* Sr₃LuTa₇O₂₂ (space group P312): r2SCAN calculated smallest direct gap 4.19 eV, calculated E_g (with SOC) 3.85 eV
* BaLa₂W₂O₃N₄ (space group I4/mmm): r²SCAN+rVV10 mass per unit volume 8.92 g/cm^3, decomposition energy ΔE_d (compound minus competing phases) 42 meV/atom, atomization energy per atom 6.64 eV atom⁻¹, density of states at the Fermi level 0.13 per eV per atom
* Hf₂NiN (space group Cmcm): r2SCAN G 81 GPa, modulus of elasticity 213 GPa
* RhPd₂Zn₃ (space group P4/mmm), spin polarisation off: r2SCAN mass per unit volume 10.36 g/cm^3, atomization energy per atom 3.59 eV atom⁻¹, density of states at the Fermi level 0.21 per eV per atom
* TbInF6 (space group Fm-3m): r2SCAN (remark: 4f levels left out) calculated E_g 6.8 eV
* AgGdO₂ (space group R-3m): r2SCAN largest atomic magnetic moment 6.86 Bohr magnetons, magnetic polarization J 0.00 T, min(E_non-FM) − E_FM -4.5 meV per magnetic atom
* Tl2CoCl4 (space group Pnma): r²SCAN+U+rVV10 largest atomic magnetic moment 2.56 Bohr magnetons, magnetic polarization J 0.00 T, min(E_non-FM) − E_FM -1 meV per magnetic atom
* TlMgVO₄ (space group P1): r2SCAN V/N 17 A^3/atom
* LiCo2Ge (space group Fm-3m): r2SCAN mass per unit volume 7.71 g/cm^3, atomization energy per atom 3.80 eV atom⁻¹, density of states at the Fermi level 0.373 per eV per atom
* NaTl₂InF₆ (space group Fm-3m): r2SCAN mass per unit volume 6.78 g/cm^3, decomposition energy ΔE_d (compound minus competing phases) -35 meV/atom, atomization energy per atom 3.84 eV atom⁻¹
* LaSmAl (space group Pnma): PBEsol PBEsol bandgap without the f bands for the valence state in the Hubbard-I approximation 0.0 eV
* Eu3Mg2P2Br4 (space group P-3m1): r²SCAN+rVV10 (remark: the magnetic order is undecided) net spin moment 1.9 μB/atom
* U₄Ir₇Be₆ (space group Im-3m), spin polarisation off: r2SCAN mass per unit volume 15.50 g/cm^3, atomization energy per atom 6.00 eV atom⁻¹, density of states at the Fermi level 1.34 per eV per atom
* Ge(PO₄)(OH) (space group Cc): r²SCAN+D4 mass per unit volume 3.92 g/cm^3, decomposition energy ΔE_d (compound minus competing phases) -22 meV/atom
* Li₄WO₅ (space group P-1): PBE net spin moment 0.0 μB/atom
* Cs₂NaCeI₆ (space group Fm-3m): r²SCAN+U mass per unit volume 4.08 g/cm^3, decomposition energy ΔE_d (compound minus competing phases) 9 meV/atom
* RbNaLi₂O₂ (space group P4/nmm): r2SCAN E_form -1.5 eV atom⁻¹
* Fe₂O₃ (space group Cm): r²SCAN+U largest atomic magnetic moment 3.91 Bohr magnetons, magnetic polarization J 0.53 T, min(E_non-FM) − E_FM -245 meV per magnetic atom; vs measured: Fe2O3 (α, R-3c): ordered moment 4.9 μB (for Fe, 4.2 K); Fe2O3 (γ, spinel, Fd-3m): saturation magnetisation 0.52 T (293 K)
* Mn₂ZrSi₄O₁₂ (space group P4/nbm): r²SCAN+U+rVV10 mass per unit volume 4.01 g/cm^3, decomposition energy ΔE_d (compound minus competing phases) 4 meV/atom
* Rb3Mg2F7 (space group I4/mmm): PBE calculated smallest direct gap 6.56 eV
* Gd₂VO₄(AsO₄) (space group I-4m2): r2SCAN calculated energy gap E_g of the lithium-filled host 0.73 eV
* Li₂RhPb (space group R-3m): r2SCAN calculated E_g 0.0 eV
* RuV(BO₃)₂ (space group R-3): r²SCAN+U E_form -2.2 eV atom⁻¹
* CrVCl₄ (space group C2/c), transition: Néel: r²SCAN+U+rVV10 fit to orders, mean field mean-field T_N from exchange constants fitted to magnetic orderings 451 K
* MnVO₃F₃ (space group P1): PBEsol E_form -2.3 eV atom⁻¹
* Sr₃Ca₂PtCd₂ (space group Fmmm): r2SCAN net spin moment 0.0 μB/atom
* NiMn₄F₁₀ (space group P4₂/mnm): r²SCAN+U E_form -2.8 eV atom⁻¹
* LiMgMn₆O₈ (space group Fm-3m), double counting: following, kelvin: 600: PBEsol+DMFT at 600 K, paramagnetic calculated paramagnetic-phase band gap from dynamical mean-field theory 0.0 eV, largest persistent on-site moment along one axis in the paramagnetic DMFT solution 4.7 Bohr magnetons, largest DMFT instantaneous on-site magnetic moment (z component) 4.72 Bohr magnetons
* CaFe₂O₄ (space group I-4): r²SCAN+U net spin moment 0.0 μB/atom
* KSrTiOsO6 (space group Fddd): HSE06 V/N 12 A^3/atom
* MgVN₂ (space group P6₃/mmc): a learned potential, on a structure that the potential relaxed and DFT didn't MLIP-relaxed volume (no DFT relaxation) 9.04 A^3/atom, formation energy from a machine-learning potential on its own relaxed structure without DFT relaxation -0.986 eV atom⁻¹, machine-learned force field energy above the hull of competing phases (MLFF-optimised geometry, not optimised by DFT) 44 meV/atom
* CsRh₂P₂ (space group I4/mmm): r2SCAN net spin moment 0.0 μB/atom